Calculated properties

1. aqueous conversion of [Fe(NH2OH)2(H2O)4]²⁺ (octahedral, quintet, ligand bound by 2 O on N, protonated at amine N ×2) to [Fe(NH2OH)2(H2O)3]²⁺ (trigonal bipyramidal, quintet, ligand bound by 2 O on N, protonated at amine N ×2), balanced by liquid water; ligand, in any protonation state: hydroxylamine: ωB97M-V/SMD//B3LYP-D4 with no outer waters (remark: not checked against measurements) standard Gibbs energy change at 25 °C 7.1 kJ/mol
2. bond scission in a free As(SiH3)3 molecule to form As(SiH3)2 and SiH3: PBE0-D3(BJ)//ωB97X-D3(BJ) (remark: not checked against measurements) bond dissociation energy at 0 K 2.84 eV
3. silicon carbide in P6_3mc, interstitial copper at a (0001) stacking fault, (4,1) in Zhdanov notation,, 4H polytype, Zhdanov numbers counted towards the Si face, charge +1: PBEsol on rescaled r2SCAN geometries (VASP) (remark: not checked against measurements; uncertain by about 0.005 eV from the potential step across the fault) segregation energy (on the lowest site in or beside the fault, negative if bound, from the side of the polar fault on which the guest's energy is lower) 0.005 eV
4. otherwise H-covered Si(001)-2×1, band of the Si-Si stretch of SiH3 bonded to Si (one mode per cell) at the reacting site after the step Si2H6(g) → Si2H5* + H* (at the two atoms of one dimer (bare Si and bare Ge)), 2.4 nm² cell: rev-vdW-DF2 (remark: the product may have lower forms) harmonic wavenumber 427 cm-1
5. MgNiGe in Pnma: r2SCAN + Boltzmann transport (remark: this method missed its lab check) phonon-limited resistivity at 373 K (along a) 40.2 μΩ cm, phonon-limited resistivity at 373 K (along b) 16.3 μΩ cm, phonon-limited resistivity at 373 K (along c) 22.0 μΩ cm, phonon-limited resistivity at 373 K (averaged over directions) 22.8 μΩ cm
6. H interstitial in amorphous In-Ga-Zn-O (In:Ga:Zn = 1:2:1), 171-atom sample no. 6: r2SCAN + transition-state theory (remark: a learned potential made the glass; the activation energy is too high, to judge by measurements) log10 of the defect's diffusivity in cm²/s (charge +1, at 100 °C) -17.8, log10 of the defect's diffusivity in cm²/s (charge +1, at 200 °C) -14.4, log10 of the defect's diffusivity in cm²/s (charge +1, at 300 °C) -12.2, log10 of the defect's diffusivity in cm²/s (charge +1, at 400 °C) -10.6
7. reaction ScI2(OH)(g) → ScI(OH)(g) + I(g): r2SCAN-D4//ωB97X-D3(BJ) (remark: not checked against measurements) bond dissociation energy at 0 K 3.82 eV
8. Pca2₁ HfO2 with 6.25% Ca on cation sites, compensated by vacancies on 3.12% of O sites, stress-free, one quasi-random Hf30Ca2O62 cell, single domain, axis 1 the long one and 3 along the polarization as counted from fluorite: DFT-r2SCAN (remark: not checked against measurements) piezoelectric constant d33 -1.2 pm/V, piezoelectric constant d31 -2.6 pm/V, piezoelectric constant d32 -2.4 pm/V, piezoelectric constant d15 -3.3 pm/V, piezoelectric constant d24 5.8 pm/V, piezoelectric constant d33,f of a clamped film (along c) -2.74 pm/V